Computed values

Within r²SCAN, BaAuGa₂Sn (space group I4mm, no. 107) is found to have a DOS at the Fermi level (SOC included) of 0.40 per eV per atom.